First-principles data

N_O in C-type Y2O3 (charge +3, spin 1, about C1 symmetry, nucleus: Y with 5 O at 2.15 to 2.38 Å and 1 N at 2.45 Å, 2.45 Å from the atom with the most spin) was studied in PBEsol on HSE06 geometries (remark: this charge is never the stable one), where its net spin on the atom (in its Voronoi cell) equals 0.031 electrons.

P on Si's site next to a vacancy of Si in α-quartz SiO2 (P3221) (charge 0, spin 1/2, about C1 symmetry, nucleus: Si with 4 O at 1.61 to 1.62 Å, 3.11 Å from the atom with the most spin) was studied in DFT-HSE06, where its net spin on the atom (in its Voronoi cell) equals 0.000 electrons.

Within DD-PBE0 on HSE06 geometries, interstitial H next to interstitial H in monoclinic HfO2 (P21/c) (charge +1, spin 1/2, about C1 symmetry, nucleus: Hf with 7 O at 2.03 to 2.28 Å, 3.55 Å from the atom with the most spin) (remark: this charge is never the stable one) is found to have a net spin on the atom (in its Voronoi cell) of 0.012 electrons.

Within DD-PBE0 on HSE06 geometries, Au on Si's site next to interstitial C in diamond cubic Si (Fd-3m) (charge -2, spin 1/2, about Cs symmetry, nucleus: Si with 4 Si at 2.33 to 2.37 Å, 3.29 Å from the atom with the most spin, mean of 2 alike) (remark: another electronic state than HSE06's) is found to have a net spin on the atom (in its Voronoi cell) of 0.026 electrons.

O on C's site next to a vacancy of Si in 3C-SiC (F-43m) (3C polytype, charge -1, spin 1/2, about Cs symmetry, nucleus: Si with 4 C at 1.83 to 1.91 Å, 1.83 Å from the atom with the most spin, mean of 2 alike) was studied in r2SCAN on HSE06 geometries, where its net spin on the atom (in its Voronoi cell) equals 0.007 electrons.

C on Si's site next to a vacancy of N in β-Si3N4 (P63/m) (charge -2, spin 1/2, on the N site with 3 Si at a mean 1.74 Å, about C1 symmetry, nucleus: Si with 3 N at 1.80 to 2.03 Å and 1 C at 1.97 Å, 1.97 Å from the atom with the most spin) was studied in DD-PBE0 on HSE06 geometries, where its net spin on the atom (in its Voronoi cell) equals 0.019 electrons.

Within r2SCAN on HSE06 geometries, Cu_Zr in monoclinic ZrO2 (charge 0, spin 1/2, about C1 symmetry, nucleus: Zr with 7 O at 2.04 to 2.27 Å, 4.74 Å from the atom with the most spin) is found to have a net spin on the atom (in its Voronoi cell) of 0.001 electrons.

Within r2SCAN on HSE06 geometries, the V_Si–V_N complex in sinoite (Si2N2O) (charge 0, spin 1/2, about C1 symmetry, nucleus: Si with 1 O at 1.62 Å and 3 N at 1.72 to 1.74 Å, 4.26 Å from the atom with the most spin) is found to have a net spin on the atom (in its Voronoi cell) of 0.000 electrons.

Within r2SCAN on HSE06 geometries, the V_Si–B_Si complex in zinc-blende Si0.5Ge0.5 (F-43m) (an ordered alloy, charge -1, spin 1, about Cs symmetry, nucleus: Si with 4 Ge at 2.40 to 2.42 Å, 4.44 Å from the atom with the most spin, mean of 2 alike) is found to have a net spin on the atom (in its Voronoi cell) of 0.055 electrons.

Within DD-PBE0 on HSE06 geometries, V_Ga in cubic GaP (charge -1, spin 1, about C3v symmetry, nucleus: Ga with 4 P at 2.34 to 2.37 Å, 2.34 Å from the atom with the most spin, mean of 3 alike) is found to have a net spin on the atom (in its Voronoi cell) of 0.007 electrons.

Within DFT-HSE06, N_Ga in wurtzite GaN (charge +3, spin 1/2, about Cs symmetry, nucleus: Ga with 4 N at 1.94 to 1.96 Å, 4.73 Å from the atom with the most spin, mean of 2 alike) is found to have a net spin on the atom (in its Voronoi cell) of 0.003 electrons, a net p spin on the atom (in its PAW sphere) of 0.003 electrons and a net d spin on the atom (in its PAW sphere) of 0.001 electrons.

Within DD-PBE0 on HSE06 geometries, the V_Zn–Cu_Zn complex in wurtzite ZnO (P63mc) (charge -2, spin 1/2, about Cs symmetry, nucleus: Cu with 4 O at 1.82 to 2.08 Å, part of the defect and with the most spin) is found to have a net spin on the atom (in its Voronoi cell) of 0.749 electrons.

Within r2SCAN on HSE06 geometries, the V_O–Si_Al complex in α-Al2O3 (R-3c) (charge -2, spin 1/2, about C1 symmetry, nucleus: O with 3 Al at 1.78 to 1.85 Å, 2.37 Å from the atom with the most spin) is found to have a net spin on the atom (in its Voronoi cell) of 0.081 electrons.

N on O's site next to Si on Ga's site in InGaZnO4 (P2/m) (Ga and Zn ordered in rows, charge +1, spin 1/2, on the O site with 2 Ga and 2 Zn at a mean 2.03 Å, about C1 symmetry, nucleus: In with 6 O at 2.13 to 2.28 Å, 3.26 Å from the atom with the most spin) was studied in DD-PBE0 on HSE06 geometries, where its net spin on the atom (in its Voronoi cell) equals -0.001 electrons.

Within DD-PBE0 on HSE06 geometries, the H_i–V_O complex in ordered Hf0.5Zr0.5O2 (Pc) (polar orthorhombic phase, Hf and Zr in alternate (001) planes, charge -2, spin 1/2, on the O site with 1 Hf and 2 Zr at a mean 2.11 Å, about C1 symmetry, nucleus: Zr with 1 H at 1.99 Å and 6 O at 2.12 to 2.48 Å, with the most spin) is found to have a net spin on the atom (in its Voronoi cell) of 0.360 electrons.

Interstitial P in zinc-blende InP (F-43m) (charge +2, spin 1/2, about C3v symmetry, nucleus: In with 4 P at 2.54 to 2.63 Å, 3.42 Å from the atom with the most spin, mean of 3 alike) was studied in DD-PBE0 on HSE06 geometries (remark: this charge is never the stable one), where its net spin on the atom (in its Voronoi cell) equals 0.017 electrons.